DFT results

Ga4PAsSb2 (space group R3m) / PBEsol / mass per unit volume 5.235 g cm⁻³ / average distance from each atom to its closest neighbor 2.484 Å / a-axis lattice constant 4.132 Å / unit-cell parameter c 40.43 Å / average Ga-site bond length (4 nearest neighbors) 2.532 Å
Pd4SiGe3 (space group Pm) / PBEsol / mass per unit volume 8.985 g cm⁻³ / average distance from each atom to its closest neighbor 2.469 Å / a-axis lattice constant 5.675 Å / b-axis lattice constant 3.539 Å / unit-cell parameter c 6.180 Å / cell angle beta (conventional cell) 90.03 °
MnFeCo2 (space group P4/mmm) / PBE / mass per unit volume 8.145 g cm⁻³ / average distance from each atom to its closest neighbor 2.463 Å / a-axis lattice constant 2.855 Å / unit-cell parameter c 5.718 Å / average Co-site bond length (12 nearest neighbors) 2.595 Å
SrPbHf2S6 (space group Amm2) / PBEsol / mass per unit volume 6.074 g cm⁻³ / average distance from each atom to its closest neighbor 2.577 Å / a-axis lattice constant 5.036 Å / b-axis lattice constant 9.581 Å / unit-cell parameter c 9.566 Å / average S-site bond length (2 nearest neighbors) 2.506 Å
MgZnO2 (space group Imma) / LDA / mass per unit volume 5.475 g cm⁻³ / average distance from each atom to its closest neighbor 2.087 Å / a-axis lattice constant 5.939 Å / b-axis lattice constant 8.393 Å / unit-cell parameter c 5.923 Å
sulfur (S) (space group P3_221), at p = 4.5 GPa / PBEsol / mass per unit volume 2.886 g cm⁻³ / average distance from each atom to its closest neighbor 2.102 Å / shortest interatomic distance involving S 2.102 Å; vs experiment: S (S8 molecular solid, Fddd) at ambient pressure: density = 2.07 g/cm³ (298 K)
wurtzite aluminum antimonide (space group P6_3mc) / PBEsol / mass per unit volume 4.211 g cm⁻³ / average distance from each atom to its closest neighbor 2.668 Å / a-axis lattice constant 4.349 Å / unit-cell parameter c 7.160 Å / average Al-site bond length (4 nearest neighbors) 2.671 Å; vs experiment: AlSb (F-43m): density = 4.26 g/cm³ (300 K)
Fe3Pd (space group Cmmm), at p = 3 GPa / PBE / mass per unit volume 8.960 g cm⁻³ / average distance from each atom to its closest neighbor 2.474 Å / shortest interatomic distance involving Pd 2.569 Å